Simulation summary

YRu intermetallic (Pm-3m) by r2SCAN => resistivity at 300 K 5.2 μΩ cm
zirconium monogermanide (ZrGe) (P6₃/mmc) by PBEsol => resistivity at 300 K 16.2 μΩ cm [measured: ZrGe (Pnma): resistivity = 61.8 μΩ cm (298 K)]
CaCuAl intermetallic (P4/nmm) by r2SCAN => resistivity at 300 K 11.7 μΩ cm
Sr₂MgLi intermetallic (P4mm) by r2SCAN => resistivity at 300 K 18.4 μΩ cm
TaWN (P31m), on the lattice of TaNbN by r2SCAN => resistivity at 300 K 73.0 μΩ cm
YAgAl intermetallic (P-62m), on the lattice of YCuAl by r2SCAN => resistivity at 300 K 24.1 μΩ cm
SrCaRh₂Ge₂ (strontium calcium rhodium germanide) (P4mm) by PBEsol => resistivity at 300 K 36.2 μΩ cm
LaScAs (lanthanum scandium arsenide) (P4/nmm) by r2SCAN => resistivity at 300 K 61.1 μΩ cm
PdNiCu4 (P4/mmm) by PBEsol => resistivity at 300 K 2.8 μΩ cm
BaAgZn₂ intermetallic (R3m) by PBEsol => resistivity at 300 K 36.0 μΩ cm
Sc₃PtZn₃Si₂ (scandium platinum zinc silicide) (P-62m) by r2SCAN => resistivity at 300 K 43.6 μΩ cm
Hf₂NiGa intermetallic (P4/mmm) by PBEsol => resistivity at 300 K 45.9 μΩ cm